Calculated properties

* aqueous cleavage of the Si-O bond of Si(OH)2(O⁻)-OSiH3 (a cluster model of SiO2 in an alkali) by F⁻, 3 further explicit waters, etchant at 1 mol/L, associative path: ωB97M-V/SMD//B3LYP-D4 (remark: this method missed its lab check; continuum solvation is poor at so high a charge) maximum Gibbs energy rise from the reactants or any minimum to a later transition state at 25 °C 57.5 kJ/mol, log10 of the reaction rate per bond in 1/s from the Eyring equation at 25 °C with 1 M etchant 2.7, dilute-limit log k at 25 °C (k = second-order Eyring rate constant per bond in M⁻¹ s⁻¹) 2.7
* the aqueous cleavage of the Si-O bond of Si(CH3)(OH)2-OSi(OH)3 (a cluster model of a low-k organosilicate) by HF with H3O⁺, 3 further explicit waters, etchant at 1 mol/L, its parts already together, associative path: r2SCAN-D4/SMD//B3LYP-D4 (remark: this method missed its lab check) maximum Gibbs energy rise from the reactants or any minimum to a later transition state at 25 °C 52.4 kJ/mol, decadic logarithm of the Eyring–Polanyi rate per bond in s⁻¹ at 25 °C with the pre-formed etchant complex at 1 mol dm⁻³ 3.6
* aqueous cleavage of the Sb-O bond of Sb(OH)2-OSb(OH)2 (a cluster model of the native oxide of a III-V compound of Sb) by acid hydrolysis with H3O⁺, 3 further explicit waters, etchant at 1 mol/L, an alternative to the lowest path found, associative path: PBE0-D3(BJ)/SMD//B3LYP-D4 (remark: this method missed its lab check; rough, as a constrained structure stands in for a saddle; probably too high, as the hydronium must stay beside the bond) maximum Gibbs energy rise from the reactants or any minimum to a later transition state at 25 °C 20.7 kJ/mol
* aqueous cleavage of the Si-N bond of Si(OH)2-NH in the ring Si(OH)2NH(SiH2NH) (a cluster model of silicon nitride) by F⁻, 3 further explicit waters, etchant at 1 mol/L, associative path: ωB97M-V/C-PCM//B3LYP-D4 (remark: this method missed its lab check; ωB97M-V's Si-N barriers are far below those from measured etch rates) maximum Gibbs energy rise from the reactants or any minimum to a later transition state at 25 °C 36.3 kJ/mol, log10 of the reaction rate per bond in 1/s from the Eyring equation at 25 °C with 1 M etchant 6.4
* Si-O bond-breaking reaction of the SiON model cluster Si(NHSiH$_3$)$_2$(OH)-OSiH$_3$ by acid hydrolysis with H$_3$O⁺ as the aqueous etchant, 3 further explicit waters, etchant at 1 mol/L, an alternative to the lowest path found, associative path: r2SCAN-D4/SMD//B3LYP-D4 (remark: this method missed its lab check) maximum Gibbs energy rise from the reactants or any minimum to a later transition state at 25 °C 70.6 kJ/mol
* the aqueous cleavage of the Si-Si bond of Si(SiH3)F2-SiH3 (a cluster model of silicon) by HF2⁻, 3 further explicit waters, etchant at 1 mol/L, associative path: r2SCAN-D4/SMD//B3LYP-D4 (remark: this method missed its lab check) maximum Gibbs energy rise from the reactants or any minimum to a later transition state at 25 °C 59.0 kJ/mol, log10 of the reaction rate per bond in 1/s from the Eyring equation at 25 °C with 1 M etchant 2.5
* aqueous cleavage of the Si-N bond of Si(NH2)3-NHSiH3 (a cluster model of silicon nitride) by acetic acid, 3 further explicit waters, etchant at 1 mol/L, associative path: r2SCAN-D4/SMD//B3LYP-D4 (remark: this method missed its lab check; probably overstates the barrier, as another protonated group would leave first; ωB97M-V's Si-N barriers are far below those from measured etch rates) ΔG‡(25 °C, largest rise from reactants or any earlier minimum, incl. off-path) 89.1 kJ/mol, log10 of the reaction rate per bond in 1/s from the Eyring equation at 25 °C with 1 M etchant -2.8
* aqueous cleavage of the Si-N bond of Si(OSi(OH)3)(OH)2-NHSiH3 (a cluster model of nitride with silica on it) by HF with H3O⁺, 3 further explicit waters, etchant at 1 mol/L, its parts already together, associative path: r2SCAN-D4/SMD//B3LYP-D4 (remark: this method missed its lab check; ωB97M-V's Si-N barriers are far below those from measured etch rates) maximum Gibbs energy rise from the reactants or any minimum to a later transition state at 25 °C 22.8 kJ/mol, decadic logarithm of the Eyring–Polanyi rate per bond in s⁻¹ at 25 °C with the pre-formed etchant complex at 1 mol dm⁻³ 8.8
* aqueous cleavage of the Si-O bond of Si(OH)3-OH by water (helped by H3PO4), 3 further explicit waters, etchant at 1 mol/L, an alternative to the lowest path found, associative path: LC-ωPBE-D3(BJ)/SMD//B3LYP-D4 (remark: this method missed its lab check) maximum Gibbs energy rise from the reactants or any minimum to a later transition state at 25 °C 77.4 kJ/mol
* the aqueous cleavage of the Si-O bond of Si(OH)3-OSiH3 (a cluster model of SiO2) by HF2⁻, 3 further explicit waters, etchant at 1 mol/L, associative path: r2SCAN-D4/SMD//B3LYP-D4 (remark: this method missed its lab check) maximum Gibbs energy rise from the reactants or any minimum to a later transition state at 25 °C 34.9 kJ/mol, log10 of the reaction rate per bond in 1/s from the Eyring equation at 25 °C with 1 M etchant 6.7
* cleavage of the Si–O bond in Si(CH$_3$)$_3$-OSiH$_3$, a molecular model of low-k organosilicate glass, by aqueous NH$_3$, 3 further explicit waters, etchant at 1 mol/L, associative path: ωB97M-V/C-PCM//B3LYP-D4 (remark: this method missed its lab check) maximum Gibbs energy rise from the reactants or any minimum to a later transition state at 25 °C 124.2 kJ/mol, log10 of the reaction rate per bond in 1/s from the Eyring equation at 25 °C with 1 M etchant -9.0
* the aqueous cleavage of the Ga-N bond of Ga(OH)2(H2O)-NHGa(OH)2(H2O) (a cluster model of GaN) by acid hydrolysis with H3O⁺, 3 further explicit waters, etchant at 1 mol/L, hydrolysis: ωB97M-V/C-PCM//B3LYP-D4 (remark: this method missed its lab check; the metal has fewer neighbors than in many solids, so may react far more easily than its film; the metal may hold too few waters; ωB97M-V's barriers on metals are below measured ones; forms with a further bridge, which can be much lower, were left out) maximum Gibbs energy rise from the reactants or any minimum to a later transition state at 25 °C 57.2 kJ/mol, log10 of the reaction rate per bond in 1/s from the Eyring equation at 25 °C with 1 M etchant 2.8